Simulation summary

## C on O's site in a stack of amorphous HfO2 between W(110) electrodes with 6.2 more O per nm², interface 1, 1.0 Å from the electrode's outermost plane, site bonded to 1 Hf and 2 W, 8.8×10¹³ /cm²
PBEsol results
remark: one site in one model; another form of the defect shifts it differently; only its sign was checked against measurements
change in the barrier to electrons at the gate electrode (positive when the effective work function goes up): -0.02 eV

## cleavage of hydrogen from surface-bound CH3C(CH2)NH2, with CH3C(CH)NH2 and H both staying adsorbed, on CoSi2(111) terminated by silicon
r²SCAN+rVV10//rev-vdW-DF2 results
remark: not checked against measurements
reaction energy with each species adsorbed separately: -0.23 eV

## [VO(H3SiO4)(OH)(H2O)3]⁺ in aqueous solution, distorted octahedral, singlet, ligand bound by 1 O, protonated at O ×3; ligand, in any protonation state: silicate
B3LYP-D4/C-PCM with no outer waters results
V–O(ligand) bond length: 1.792 Å
V–O(oxo) bond distance: 1.566 Å
d(V–OH): 1.774 Å
shortest vanadium–water bond length: 2.108 Å
greatest vanadium–oxygen bond length to an aqua ligand: 2.342 Å

## Co in P6_3/mmc, (0001) cleavage through a layer of substitutional Y on Co sites, yttrium sheet concentration 4.78/nm², equivalent to 1 in every 4 primitive planar cells, neutral supercell, split at an interlayer distance of 1.98 Å
RPBE on rescaled PBEsol geometries results
remark: not checked against measurements
ideal work of separation to form two relaxed surfaces: 1.783 J/m²

## amorphous In-Ga oxide (In:Ga = 1:5), Ga atom (bonded to 4 O; 3.40 Å from the defect) at an O vacancy (charge +2; the missing O was bonded to 1 In and 2 Ga; nearest metals Ga at 2.0 Å, In at 2.4 Å, Ga at 2.5 Å, Ga at 3.4 Å and Ga at 3.7 Å)
LAK on r²SCAN geometries results
remark: such values missed their lab check; a learned potential made the glass; the structure isn't a minimum in HSE06; includes a lasting rearrangement of the glass
NQCC C_Q for Ga-71: 12.5 MHz

## gaseous CF2Br2, name: dibromodifluoromethane
ωB97X-D3(BJ) results
r(C-F) (center to ligand): 1.333 Å
r(C-Br) (center to ligand): 1.923 Å
Br–C–Br interatomic angle: 111 deg
Br–C–F interatomic angle: 109 deg
F–C–F interatomic angle: 108 deg

## 3C-SiC in F-43m, interstitial Pt
DD-RSH-CAM results
remark: a lower state may be missing; this method missed its lab check on levels
E_ZPL (hole capture, initial charge 0): 1.32 eV
reorganization energy for hole capture by the q = 0 defect: 0.32 eV
average phonon energy ⟨ħω⟩ for hole trapping at a defect of charge 0: 72 meV
lower bound to the Huang-Rhys S factor for hole capture at a centre in charge state 0: 4.4
classical hole capture barrier (q = 0): 0.79 eV
vertical emission energy for radiative hole capture by the 0 state: 1.01 eV

## reaction Ti(CH3)CpCl2* + H* → TiCpCl2* + CH4* on Al-terminated γ-TiAl(110)
rev-vdW-DF2 results
remark: this method missed its lab check; the barrier may be far too high, as the path may not begin at the reactant's lowest pose
reaction barrier referenced to the separately adsorbed reactants: 1.48 eV